First-principles data

PW91 predicts that As2HfS6Tl2 (P-3) has a volume of 26.5 Å³/atom.
HSE06@PBE gives B2NP (C2/m) (at 1 GPa) a calculated band gap of 0.56 eV.
MACE-MPA-0 (machine-learned potential) predicts that Fe2H2HfTi (Amm2) has a volume of 10.2 Å³/atom.
r2SCAN+D3(BJ) gives antifluorite Li2S (Fm-3m) a lowest optical phonon at the zone centre (negative if imaginary) of 346.5 cm⁻¹.
rev-vdW-DF2 gives MnPTe3 (C2/m) (-2% biaxial strain in the (001) plane) a volume of 25.7 Å³/atom.
PBEsol gives Ga2GeMgN4 (Pmm2) (+2% biaxial strain in the (001) plane, other dimensions held) a calculated smallest direct gap of 0.819 eV.
HSE06@PBE gives Al2AsP (Pmn21) a calculated band gap of 2.02 eV.
PET-OMAD-S (machine-learned potential) gives InGaPSb (Ima2) a volume of 26.8 Å³/atom.
HSE06@PBE predicts that GaInTe4Zn (C2) (-3% biaxial strain in the (001) plane) has a calculated band gap of 1.36 eV.
GFN1-xTB (tight binding) predicts that As2Ga3P (Cm) (+1% uniaxial strain along [010]) has a lowest optical phonon at the zone centre (negative if imaginary) of 54.64 cm⁻¹.
PBE predicts that SiGe5N8 (I-4) (-2% biaxial strain in the (001) plane) has a mean electron mass of 0.25 m_e.
PBE predicts that Na4Cr4PAs3 (Pmm2) (+2.4% uniaxial strain along [001], other dimensions held) has a net moment of 0.76 μB/atom.
PET-OMat-S+D3(BJ) (machine-learned potential) predicts that SSeW (P-3m1) has a volume of 18.8 Å³/atom.
LDA predicts that KLaO6Ti2 (P4/mmm) (-3% biaxial strain in the (100) plane) has a calculated band gap of 1.73 eV.
PBEsol predicts that HfMoSi (Pnma) (+2.25% shear strain between [100] and [010]) has a mean distance to the nearest neighbour of 2.555 Å, a shortest distance from Si to its first shell of neighbours of 2.490 Å and a longest distance from Si to its first shell of neighbours of 2.879 Å.
PBEsol gives CdCu2O4Sn (P-3m1) (-0.5% biaxial strain in the (10-10) plane) a spin polarisation near the Fermi level of -34.79 %, a largest spin moment on one atom of 0.175 μB, an energy relative to the unstrained cell of 0.511 meV/atom and a mean in-plane stress, positive in tension of -0.970 GPa.